Calculated properties

DFT-LDA gives Pt3NiGeSi3 (space group Pm) (+2% axial strain in the [001] direction) an electronic DOS in a window of about ±0.2 eV centered on the Fermi energy of 0.306 states/eV per atom.
DFT (PBEsol) predicts that Pd3Cu3Ge2 (space group R-3m) (at 4 GPa) has an electronic DOS in a window of about ±0.2 eV centered on the Fermi energy of 0.407 states/eV per atom.
DFT (PBEsol) gives CoPd3Ni2 (space group C2/m) (-3% uniaxial strain along [001]) an electronic DOS in a window of about ±0.2 eV centered on the Fermi energy of 1.230 states/eV per atom, a near-E_F spin polarization of -75.35 % and a maximum local spin moment of 1.907 μB.
DFT-LDA gives Cd2Mg2S3Te (space group Pmmm) an electronic DOS in a window of about ±0.2 eV centered on the Fermi energy of 0.089 states/eV per atom.
DFT-LDA predicts that LaPtSn (space group F-43m) (constrained to the ThPtSn lattice) has an electronic DOS in a window of about ±0.2 eV centered on the Fermi energy of 1.842 states/eV per atom and a Fermi-surface average of v_F of 1.753 10⁵ m/s.
DFT (PBEsol) gives MnGe3Se3Te (space group P4/mmm) (remark: not the ground state; doubtful) an electronic DOS in a window of about ±0.2 eV centered on the Fermi energy of 0.086 states/eV per atom and a near-E_F spin polarization of 3.84 %.
r2SCAN meta-GGA predicts that SrLi2Ga (space group R-3m) has an electronic DOS in a window of about ±0.2 eV centered on the Fermi energy of 0.514 states/eV per atom and a Fermi-surface average of v_F of 4.438 10⁵ m/s.
DFT (PBE) predicts that In4GaAs2Bi3 (space group I-4m2) (constrained to the In4GaAs2Sb3 lattice) (remark: doubtful) has an electronic DOS in a window of about ±0.2 eV centered on the Fermi energy of 0.105 states/eV per atom.
r2SCAN meta-GGA predicts that TaRu (space group P4/mmm) (+2% (001) biaxial strain, out-of-plane dimension fixed) has an electronic DOS in a window of about ±0.2 eV centered on the Fermi energy of 1.038 states/eV per atom and a Fermi-surface average of v_F of 4.586 10⁵ m/s.
rev-vdW-DF2 predicts that TaMoSe4 (space group P-6m2) has an electronic DOS in a window of about ±0.2 eV centered on the Fermi energy of 0.439 states/eV per atom.
r2SCAN meta-GGA predicts that Pd4Sn2Si3 (space group Amm2) has an electronic DOS in a window of about ±0.2 eV centered on the Fermi energy of 0.388 states/eV per atom.
WC predicts that SrGaAl2Si (space group P-3m1) (+2% uniaxial strain along [1-100]) has an electronic DOS in a window of about ±0.2 eV centered on the Fermi energy of 0.325 states/eV per atom.